According to rev-vdW-DF2, the reaction Rh(cod)(Cp)* → Rh(cyclo[CCHCHCHCH])(cod)* + H* on Rh(111) precovered with 7.6 O per nm² (1.57 nm² cell, cod: 1,5-cyclooctadiene) (remark: the layer has a lower arrangement that the search missed; the layer rearranges into a higher form than its reference, and a lower one may exist; the search may have missed a lower arrangement of the layer) has a r(C···H) of the scissile bond in the transition structure of 1.64 Å, an absolute value of the transition-state imaginary frequency, frozen slab of 871 cm-1, a Q_ads^TS (Bader, net) of 0.46 e and a change in forward activation energy on including zero-point energy of -0.17 eV. At the rev-vdW-DF2 level, the (CH3)3CNH2* → CH3C(CH2)(CH3)NH2* + H* step on iridium(111) carrying 2.5 preadsorbed N,N'-dimethylacetamidinate (Me-amd) ligands per nm² (1.61 nm² cell, Me-amd: N,N'-dimethylacetamidinate) shows a r(C···H) of the scissile bond in the transition structure of 1.46 Å, an absolute value of the transition-state imaginary frequency, frozen slab of 806 cm-1, a Q_ads^TS (Bader, net) of 0.15 e and a change in forward activation energy on including zero-point energy of -0.14 eV.